Computed values

Nb3BP in Cmcm by DFT (r2SCAN) → elastic tensor component C44 113 GPa, elastic tensor component C55 137 GPa, elastic tensor component C66 138 GPa
C12H12CdCl2N2 in C2/c by r2SCAN+rVV10 → conduction-band density-of-states effective mass 9.2 m_e, effective density of states in the conduction band at 300 K 7e+20 per cm³, energy separation to the next conduction band 0.25 eV, hole mass 3.5 m_e, m_dh* 4.3 m_e, valence-band effective DOS at 300 K 2.2e+20 per cm³
TiZnLa2O6 in R-3 by DFT (r2SCAN) → conduction-band density-of-states effective mass 14 m_e, effective density of states in the conduction band at 300 K 1.4e+21 per cm³, energy separation to the next conduction band 0.04 eV, hole mass 1.3 m_e, m_dh* 4.9 m_e, valence-band effective DOS at 300 K 2.7e+20 per cm³
TiBiSe2 in P2/c by DFT (r2SCAN) → EFG tensor eigenvalue V_zz for Bi 70.9 ×10²¹ V/m², EFG asymmetry parameter η at the Bi site 0.06, absolute value of the nuclear quadrupole coupling constant of bismuth 724 MHz, maximum bismuth nuclear quadrupole resonance (NQR) frequency 121 MHz, EFG tensor eigenvalue V_zz for Ti -3.11 ×10²¹ V/m², EFG asymmetry parameter η at the Ti site 0.05
Ba6Bi2SbAs in P21/c by r2SCAN+rVV10 → m_e* at 15° from [10−1] 0.21 m_e, b-axis electron effective mass 0.23 m_e, m_e* at 20° from [101] 0.24 m_e
Cu2SrCs3Br9 in P-3m1 by r2SCAN+rVV10 → VB1–VB2 splitting in the spin channel of the VBM 0.00 eV
Zr2MoAl in P4/mmm by DFT (r2SCAN) → mean net atomic charge of Zr from Bader analysis 1.06 e, mean net atomic charge of Mo from Bader analysis -1.26 e, mean net atomic charge of Al from Bader analysis -0.87 e
BaAlH5 in Pna21 by DFT (r2SCAN) → elastic tensor component C11 60.1 GPa, elastic tensor component C12 25.1 GPa, elastic tensor component C13 29.0 GPa, elastic tensor component C22 72.8 GPa, elastic tensor component C23 23.3 GPa, elastic tensor component C33 69.4 GPa
Ca2H3B5O11 in C2 by DFT (r2SCAN) → minimum hydrogen–oxygen bond distance d_min 0.97 Å, minimum boron–oxygen bond distance d_min 1.36 Å, minimum calcium–oxygen bond distance d_min 2.45 Å
BiLaSe3 in Cmcm by r2SCAN+rVV10 shifted to the HSE06 gap → calculated offset of the absorption onset above the band gap 0.30 eV, direct absorption onset at α = 10 μm⁻¹ 2.40 eV, direct absorption coefficient at 589 nm 5.4 per μm, theoretical maximum power conversion efficiency of a 0.5 μm thick solar cell from direct absorption 25.0 %
Pt4Ag in I4/mmm by DFT (r2SCAN) → volume-normalized absorption cross section of a small nanosphere in water (400–700 nm) 14 μm²/μm³, volume-normalized absorption cross section of a small nanosphere in water (700–1350 nm) 2.5 μm²/μm³
ZnPd4Ba2As3 in P-4m2 by DFT (r2SCAN) → absolute value of the nuclear quadrupole coupling constant of zinc 11.4 MHz, maximum zinc nuclear quadrupole resonance (NQR) frequency 3.43 MHz
V5Te8 in C2/m by r2SCAN+rVV10 → mean net atomic charge of V from Bader analysis 1.14 e, mean net atomic charge of Te from Bader analysis -0.71 e
InPbRbCl6 in P-31c by r2SCAN+rVV10 → mean net atomic charge of Rb from Bader analysis 0.88 e, mean net atomic charge of Pb from Bader analysis 1.35 e, mean net atomic charge of In from Bader analysis 1.76 e, mean net atomic charge of Cl from Bader analysis -0.66 e
Ag2HgSiO4 in Fmm2 by r2SCAN shifted to the HSE06 gap → refractive index extrapolated to infinite wavelength 2.10, high-frequency relative permittivity 4.42, RI at 589 nm 2.17, long-wavelength birefringence 0.114, birefringence Δn at 589 nm 0.155, direct absorption onset at α = 1 μm⁻¹ 1.53 eV
BiSr2PoO6 in P21/c by DFT (r2SCAN) → absolute value of the nuclear quadrupole coupling constant of bismuth 42.4 MHz, maximum bismuth nuclear quadrupole resonance (NQR) frequency 6.66 MHz, EFG tensor eigenvalue V_zz for Po -2.62 ×10²¹ V/m², EFG asymmetry parameter η at the Po site 1